{"formula": "Pt-for-W substitution in a freestanding 2H-phase WSe2 monolayer", "xc": "r2SCAN+rVV10+SOC", "remark": "its spin or shape changed in this method; such values missed their lab check", "ε(+1/0) − Ev [eV]": -0.06, "donor ionization energy (+1/0) [eV]": 1.48, "vacuum-referenced (+1/0) charge transition level [eV]": -5.15, "acceptor ionization energy (0/-1) [eV]": 0.94, "Ec − ε(0/-1) [eV]": 0.48, "vacuum-referenced (0/-1) charge transition level [eV]": -4.15}